{"compound": "amorphous zinc gallium zirconium oxide (Zn₀.₅₆Ga₀.₂₉Zr₀.₁₅O₁.₂₉₅)", "method": "r²SCAN+rVV10", "remark": "a learned potential made the glass", "harmonic heat capacity (500 K) [J/(g K)]": 0.567, "harmonic heat capacity (600 K) [J/(g K)]": 0.584}
{"compound": "amorphous Sb27As18Se55", "method": "r²SCAN+rVV10", "remark": "a learned potential made the glass", "harmonic heat capacity (500 K) [J/(g K)]": 0.274, "harmonic heat capacity (600 K) [J/(g K)]": 0.275}